Calculated properties

r²SCAN+rVV10 run on Bi₂FeO₆ (space group P4₂/mnm) finished: average volume per atom = 13 Å3/atom